Simulation summary

Crystal & Space group & Case & Method & Remark & Result & expt. \\
\hline
Cd3 Hg1 Sn4 Te8 & C2/m, No. 12 & - & r²SCAN & - & density of states within about 0.4 eV of the Fermi level 0.300 states/eV per atom & - \\
Cu2 O3 Sr1 & Cmmm, No. 65 & F on the O site (3-fold site), 5.56% F substitution & GGA-PBEsol & - & density of states within about 0.4 eV of the Fermi level 0.315 states/eV per atom & - \\
L10 NiFe & P4/mmm, No. 123 & - & GGA-PBEsol & - & density of states within about 0.4 eV of the Fermi level 0.839 states/eV per atom; spin polarisation near the Fermi level -20.44 %; largest spin moment on one atom 2.574 μB & Fe0.5Ni0.5 (alloy, Fm-3m): ordered moment 2.6 μB (for Fe, neutron diffraction and magnetometry) \\
HfMo3Se2Te6 & P3m1 & - & BEEF-vdW & - & density of states within about 0.4 eV of the Fermi level 0.274 states/eV per atom & - \\
Sc2TiPt9 & P4/mmm & neutral Pt vacancy (site 2 of 4), 24-atom cell & LDA & - & density of states within about 0.4 eV of the Fermi level 0.503 states/eV per atom & - \\
Hf1 V4 Zr1 & F4̄3m, No. 216 & neutral vacancy on the Hf sublattice, 24 atoms per supercell & r²SCAN+SOC & - & density of states within about 0.4 eV of the Fermi level 1.349 states/eV per atom & - \\
Bi1 Cd2 K1 Na1 Sb1 & Cm, No. 8 & - & LDA & - & density of states within about 0.4 eV of the Fermi level 0.124 states/eV per atom & - \\
orthorhombic Cu2GeSe3 & Imm2 & S substituting for Se (next to 3 Cu and 1 Ge), 1 in 15 & r²SCAN & - & density of states within about 0.4 eV of the Fermi level 0.161 states/eV per atom & - \\
D022 NbPd₃ & - & Si on the Pd site (site 1 of 2), 6.67% Si substitution & r²SCAN & - & density of states within about 0.4 eV of the Fermi level 0.536 states/eV per atom & - \\
Au1 La4 Pt3 & Pmm2, No. 25 & neutral Au on the La site (next to 7 Pt), 32 atoms per supercell & r²SCAN & - & density of states within about 0.4 eV of the Fermi level 0.699 states/eV per atom & - \\
Cu4 Mg1 Sc2 Y1 & R3̄m, No. 166 & Zn on the Cu site (11-fold site), sublattice concentration 1/16 & r²SCAN & - & density of states within about 0.4 eV of the Fermi level 0.608 states/eV per atom & - \\
fluorite-type PtSn₂ & - & Ru on the Sn site, sublattice concentration 1/16 & GGA-PBEsol & - & density of states within about 0.4 eV of the Fermi level 0.456 states/eV per atom & - \\
Ir1 Mg5 Pd4 & P4/mmm, No. 123 & Cu on the Ir site, sublattice concentration 1/4 & GGA-PBEsol & - & density of states within about 0.4 eV of the Fermi level 0.297 states/eV per atom & - \\
Cd2 Zn25 & P1, No. 1 & middle impurity pair & r²SCAN+D3(BJ)+SOC & - & density of states within about 0.4 eV of the Fermi level 0.201 states/eV per atom & - \\
Ge3 Sn2 & C2, No. 5 & Mn on the Sn site (next to 2 Ge and 2 Sn), sublattice concentration 1/12 & GGA-PBEsol & - & density of states within about 0.4 eV of the Fermi level 0.184 states/eV per atom; spin polarisation near the Fermi level 21.68 %; net spin moment of the cell 3.26 μB; largest spin moment on one atom 3.458 μB & - \\
Co1 Cu6 & R3̄m, No. 166 & - & AM05 & - & density of states within about 0.4 eV of the Fermi level 0.512 states/eV per atom; spin polarisation near the Fermi level -36.88 %; largest spin moment on one atom 1.482 μB & - \\
Fe1 Ir2 Rh1 & Pmm2, No. 25 & - & GGA-PBEsol & not the ground state & density of states within about 0.4 eV of the Fermi level 1.134 states/eV per atom; spin polarisation near the Fermi level -5.04 %; largest spin moment on one atom 2.396 μB & - \\
Au1 Ba2 & P3̄m1, No. 164 & Ag on the Au site, sublattice concentration 1/9 & r²SCAN & - & density of states within about 0.4 eV of the Fermi level 0.840 states/eV per atom & - \\
Pt3 Sn1 Sr2 & R3̄m, No. 166 & K on the Sr site, sublattice concentration 1/8 & GGA-PBEsol & - & density of states within about 0.4 eV of the Fermi level 0.438 states/eV per atom & - \\
cubic Laves phase NbCr₂ & - & Cd on the Cr site, sublattice concentration 1/16 & GGA-PBEsol & - & density of states within about 0.4 eV of the Fermi level 0.994 states/eV per atom & - \\
Sc1 Sn2 Zr3 & P4̄m2, No. 115 & - & HISS & - & density of states within about 0.4 eV of the Fermi level 0.598 states/eV per atom & - \\
Cr2 Mo1 & Fd3̄m, No. 227 & neutral Mo on the Cr site, 24 atoms per supercell & r²SCAN & - & density of states within about 0.4 eV of the Fermi level 1.197 states/eV per atom & - \\
Al4 Mo1 & Cm, No. 8 & - & r²SCAN+SOC & - & density of states within about 0.4 eV of the Fermi level 0.326 states/eV per atom & - \\
Ba1 Ir1 O5 & P1̄, No. 2 & - & HSE12s & - & density of states within about 0.4 eV of the Fermi level 0.231 states/eV per atom & - \\